First-principles data

Pb3SnS4 (space group Pm), point defect Va_S× (site 4 of 4), 32 atoms per supercell, pure elements as reference by r2SCAN+rVV10 => defect formation enthalpy ΔHf 2.16 eV
wurtzite-stannite Li2CdGeS4, point defect Li_Ge×, 32 atoms per supercell, pure elements as reference by HSE06 hybrid DFT => defect formation enthalpy ΔHf 3.39 eV
AgAl7 (space group P4/mmm), point defect Va_Ag×, 32-atom cell, Al-rich growth conditions by r2SCAN-L (remark: doubtful: it includes the strain energy of another functional's geometry) => defect formation enthalpy ΔHf 0.59 eV
YIrAsO (space group P4/nmm), point defect N_i×, 32 atoms per supercell, pure elements as reference by MACE-MPA-0 (machine-learned potential) => defect formation enthalpy ΔHf 1.79 eV
MgSc4C2S (space group P-6m2), point defect Va_Sc× (6-fold site), 32 atoms per supercell, pure elements as reference by r2SCAN meta-GGA => defect formation enthalpy ΔHf 5.23 eV
TeI4 (space group P-1), point defect Li_i×, 30-atom cell, I-rich growth conditions by PET-OMat-S (machine-learned potential) (remark: doubtful: it includes the strain energy of another functional's geometry) => defect formation enthalpy ΔHf -2.13 eV
YAu2Al4Si (space group P4/nmm), neutral Si-on-Au antisite (5-fold site), 32-atom cell, from the pure elements by PET-OMat-S (machine-learned potential) => defect formation enthalpy ΔHf 1.82 eV
Mg2Cd3HgS6 (space group Cm), neutral S vacancy (next to 3 Cd and 1 Mg), 36-atom cell, from the pure elements by N12 (remark: doubtful: it includes the strain energy of another functional's geometry) => defect formation enthalpy ΔHf 2.78 eV
ordered Sn0.125Ge0.875Se0.875Te0.125 (space group Pmm2), point defect Se_i×, 32 atoms per supercell, pure elements as reference by GGA-PBEsol => defect formation enthalpy ΔHf 2.14 eV
LaY2Lu3O9 (space group Cm), point defect Lu_Y× (site 1 of 2), 30 atoms per supercell, pure elements as reference by HSE06 hybrid DFT (remark: doubtful: it includes the strain energy of another functional's geometry) => defect formation enthalpy ΔHf 0.20 eV
CsInVCl6 (space group P312), neutral vanadium self-interstitial, 27 atoms per supercell, pure elements as reference by r2SCAN meta-GGA (remark: not the ground state) => defect formation enthalpy ΔHf 1.72 eV
AuI (space group C2/m), point defect Va_I×, 32-atom cell, I-rich growth conditions by mBEEF (remark: doubtful: it includes the strain energy of another functional's geometry) => defect formation enthalpy ΔHf 1.80 eV
GeSi2 (space group Fmmm), point defect Va_Ge× (next to 2 Ge and 2 Si), 60-atom cell, Si-rich growth conditions by SCAN+rVV10 (remark: doubtful: it includes the strain energy of another functional's geometry) => defect formation enthalpy ΔHf 3.52 eV
Ga5AlAs3Sb3 (space group Pm), point defect Va_Ga× (site 2 of 5), 24 atoms per supercell, pure elements as reference by DFT-LDA (remark: doubtful: it includes the strain energy of another functional's geometry) => defect formation enthalpy ΔHf 2.23 eV
ordered Mg0.5Cd0.5Se0.25Te0.75 (space group R3m), point defect Se_i×, 32 atoms per supercell, pure elements as reference by r2SCAN+SOC (remark: doubtful: it includes the strain energy of another functional's geometry) => defect formation enthalpy ΔHf 1.18 eV
Cd2HgS2Se (space group I-4m2), point defect Hg_Cd×, 30 atoms per supercell, pure elements as reference by optB88-vdW => defect formation enthalpy ΔHf 0.73 eV
Ba3YNb2O9 (space group P-3m1), point defect Va_Nb×, 30 atoms per supercell, pure elements as reference by MACE-MPA-0 (machine-learned potential) => defect formation enthalpy ΔHf 10.47 eV
Mg2Ag5Cu (space group Pbam), neutral Mg vacancy, 32-atom cell, from the pure elements by GGA-PBEsol => defect formation enthalpy ΔHf 1.56 eV
CrCo5As (space group P4/mmm), point defect Co_Cr×, 28 atoms per supercell, pure elements as reference by PET-OMat-S (machine-learned potential) => defect formation enthalpy ΔHf 0.65 eV
WAl3 (space group Pmm2), neutral W-on-Al antisite (site 1 of 3), 32-atom cell, Al-rich by GGA-PBEsol => defect formation enthalpy ΔHf 1.39 eV
ordered In0.75Al0.25P0.5As0.5 (space group C2), point defect P_In× (site 2 of 2), 32 atoms per supercell, pure elements as reference by GGA-PBEsol => defect formation enthalpy ΔHf 2.09 eV
BaRhCu2 (space group R3m), point defect Va_Ba×, 32 atoms per supercell, pure elements as reference by PET-OMAD-S (machine-learned potential) => defect formation enthalpy ΔHf 2.82 eV
ScAg8 (space group I4/mmm), point defect Sc_i×, 27-atom cell, Ag-rich growth conditions by r2SCAN meta-GGA => defect formation enthalpy ΔHf 4.43 eV
TiV4Mo3 (space group P4/mmm), point defect Ti_V×, 32 atoms per supercell, pure elements as reference by HSE06 hybrid DFT (remark: doubtful: it includes the strain energy of another functional's geometry) => defect formation enthalpy ΔHf 0.19 eV
Ca5VO6 (space group C2/m), point defect Va_Ca× (site 2 of 3), 36 atoms per supercell, pure elements as reference by HSE06 hybrid DFT (remark: not the ground state; doubtful: it includes the strain energy of another functional's geometry) => defect formation enthalpy ΔHf 2.69 eV
ordered Cd0.375Zn0.625S0.25Te0.75 (space group Cm), point defect Va_Cd× (next to 4 Te), 32 atoms per supercell, pure elements as reference by GGA-PBEsol (remark: doubtful) => defect formation enthalpy ΔHf 1.74 eV
LaPtAs (space group P63/mmc), point defect B_i×, 24 atoms per supercell, pure elements as reference by MACE-MPA-0 (machine-learned potential) => defect formation enthalpy ΔHf 1.74 eV
Mn5FeGe3 (space group P63/mcm), point defect Va_Fe×, 36 atoms per supercell, pure elements as reference by optB86b-vdW (remark: doubtful: it includes the strain energy of another functional's geometry) => defect formation enthalpy ΔHf 0.80 eV
TiMoMn4 (space group F-43m), neutral Ti-on-Mo antisite, 24-atom cell, from the pure elements by rSCAN (remark: doubtful: it includes the strain energy of another functional's geometry) => defect formation enthalpy ΔHf -0.72 eV
Ca6AuAg (space group I4/mmm), point defect Ar_i×, 32 atoms per supercell, pure elements as reference by GGA-PBEsol (remark: doubtful: it relaxed to a cell whose proportions differ from the given one's by over 8%) => defect formation enthalpy ΔHf 2.40 eV
Hf3Cu4Si4 (space group C2/m), neutral H interstitial, 33-atom cell, from the pure elements by PET-OMAD-S (machine-learned potential) => defect formation enthalpy ΔHf 0.24 eV
CuGa2Te4 (space group P-42m), point defect Va_Te×, 28 atoms per supercell, pure elements as reference by HSE06 hybrid DFT (remark: doubtful: it includes the strain energy of another functional's geometry) => defect formation enthalpy ΔHf 0.90 eV